Simulation summary

Crystal & Space group & System & Method & Remark & Result \\
\hline
theta-Al2O3 & - & complex of a N-on-O substitution and a F-on-O substitution (N_O–F_O), charge -1, spin 1/2, on the O site with 3 Al at a mean 1.83 Å and the O site with 4 Al at a mean 1.93 Å, about C1 symmetry, nucleus: F with 2 Al at 1.82 to 1.89 Å, part of the defect, 1.82 Å from the atom with the most spin & r2SCAN on HSE06 geometries & this charge is never the stable one; in a test radical the isotropic part was over 25% off the all-electron value & isotropic ¹⁹F hyperfine coupling constant 962 MHz; axial component b of the fluorine-19 hyperfine interaction (A∥ = a_iso + 2b) 51.8 MHz \\
wurtzite GaN & P63mc & B on Ga's site next to interstitial F, charge 0, spin 1/2, about Cs symmetry, nucleus: F with 1 B at 1.38 Å, part of the defect, 2.0 Å from the atom with the most spin & PBEsol on HSE06 geometries & in a test radical the isotropic part was over 25% off the all-electron value & isotropic ¹⁹F hyperfine coupling constant 934 MHz; axial component b of the fluorine-19 hyperfine interaction (A∥ = a_iso + 2b) 115 MHz \\
hexagonal La2O3 & P-3m1 & complex of a Ge-on-La substitution and a F-on-O substitution (Ge_La–F_O), charge +1, spin 1/2, on the O site with 6 La at a mean 2.73 Å, about Cs symmetry, nucleus: F with 5 La at 2.54 to 2.91 Å, part of the defect, 3.3 Å from the atom with the most spin & DD-PBE0 on HSE06 geometries & this charge is never the stable one & isotropic ¹⁹F hyperfine coupling constant 36.1 MHz; axial component b of the fluorine-19 hyperfine interaction (A∥ = a_iso + 2b) 6.42 MHz; net spin within the atom's Voronoi cell 0.016 electrons \\
zinc-blende SiGe & F-43m & interstitial F next to interstitial O, an ordered alloy, charge 0, spin 1/2, about Cs symmetry, nucleus: F with 1 Si at 1.69 Å, part of the defect, 4.48 Å from the atom with the most spin & r2SCAN on HSE06 geometries & this charge is never the stable one; sensitive to the k-mesh; in a test radical the isotropic part was over 25% off the all-electron value & isotropic ¹⁹F hyperfine coupling constant 28.3 MHz; axial component b of the fluorine-19 hyperfine interaction (A∥ = a_iso + 2b) 17.1 MHz \\
4H-SiC & - & complex of a Ti-on-Si substitution and a F-on-C substitution (Ti_Si–F_C), 4H polytype, charge 0, spin 1/2, on the hexagonal site of Si and the quasi-cubic site of C, about Cs symmetry, nucleus: F with 1 Si at 1.62 Å and 1 Ti at 2.02 Å, part of the defect, 2.02 Å from the atom with the most spin & HSE06 & in a test radical the isotropic part was over 25% off the all-electron value & isotropic ¹⁹F hyperfine coupling constant 39.1 MHz; axial component b of the fluorine-19 hyperfine interaction (A∥ = a_iso + 2b) 64.2 MHz \\
polar orthorhombic HfO2 & Pca21 & complex of a La-on-Hf substitution and a F-on-O substitution (La_Hf–F_O), charge +1, spin 1/2, on the O site with 3 Hf at a mean 2.10 Å, about C1 symmetry, nucleus: F with 2 Hf at 2.11 to 2.18 Å and 1 La at 2.46 Å, part of the defect, 3.41 Å from the atom with the most spin & PBEsol on HSE06 geometries & a lower, rearranged state exists; the electron may be partly the host's own; in a test radical the isotropic part was over 25% off the all-electron value & isotropic ¹⁹F hyperfine coupling constant 0.57 MHz; axial component b of the fluorine-19 hyperfine interaction (A∥ = a_iso + 2b) 1.24 MHz \\
hafnon (HfSiO4) & - & complex of an O vacancy and a F-on-O substitution (V_O–F_O), charge -2, spin 1/2, about Cs symmetry, nucleus: F with 2 Hf at 2.06 to 2.23 Å, part of the defect, 4.36 Å from the atom with the most spin & PBEsol on HSE06 geometries & in a test radical the isotropic part was over 25% off the all-electron value & isotropic ¹⁹F hyperfine coupling constant -23.2 MHz; axial component b of the fluorine-19 hyperfine interaction (A∥ = a_iso + 2b) -2.33 MHz \\
quartz-type GeO2 & - & complex of a Si-on-Ge substitution and a F-on-O substitution (Si_Ge–F_O), charge 0, spin 1/2, about C1 symmetry, nucleus: F with 1 Si at 1.60 Å, part of the defect, 2.54 Å from the atom with the most spin & HSE06 & this charge is never the stable one; in a test radical the isotropic part was over 25% off the all-electron value & isotropic ¹⁹F hyperfine coupling constant 645 MHz; axial component b of the fluorine-19 hyperfine interaction (A∥ = a_iso + 2b) 87.2 MHz \\
rutile SnO2 & - & complex of an In-on-Sn substitution and a F-on-O substitution (In_Sn–F_O), charge +1, spin 1/2, about Cs symmetry, nucleus: F with 2 Sn at 2.16 to 2.17 Å and 1 In at 2.32 Å, part of the defect, 3.33 Å from the atom with the most spin & HSE06 & in a test radical the isotropic part was over 25% off the all-electron value & isotropic ¹⁹F hyperfine coupling constant -3.51 MHz; axial component b of the fluorine-19 hyperfine interaction (A∥ = a_iso + 2b) 1.15 MHz \\